Calculated properties

an adatom of Y on free-standing monolayer InSe | HSE06 (remark: the same atoms are lower as another defect; such sites, shapes and spins missed their lab check) | perpendicular height of the Y atom above the sheet's outermost atomic plane for q = +1 1.07 Å | Bader charge of the Y atom in charge state +1 1.76 e | total magnetic moment (spin only) in charge state 0 1 Bohr magnetons | nearest-neighbour Y–Se distance in charge state 0 2.74 Å | Bader charge of the Y atom in charge state 0 1.74 e | total magnetic moment (spin only) in charge state -1 0.0 Bohr magnetons